Computed values

triclinic Mn1 O8 P2 Rb1 in P-1, triclinic; r2SCAN+U; effective mass of holes in a direction inclined at 10° to [01−1] 1.8 m₀; effective mass of holes in a direction inclined at 20° to [111] 4.8 m₀; effective mass of holes in a direction inclined at 22° to [1−10] 7.4 m₀